The reaction Mg-O + H2O → Mg-OH + H-O of one molecule with one Mg-O bond in amorphous CaMgSi2O6 (at one 2.02 Å bond picked for a low transition state and for a low product, with the attacked Mg bonded to 5 O, and the leaving O to 1 Si, 1 Mg and 1 Ca at angles of 88° and 118° to the bond, with the molecule beside it, before it reacts) was studied in r2SCAN+rVV10 (remark: a learned potential made the glass; other bonds change too), where its d(Mg–O) between the attacked and leaving atoms equals 2.09 Å, its Mg–O distance (attacked atom to the molecule's O) equals 2.83 Å, its distance between the attacking molecule's oxygen and the transferring hydrogen equals 0.99 Å and its separation between the departing oxygen and the hydrogen being transferred equals 1.79 Å.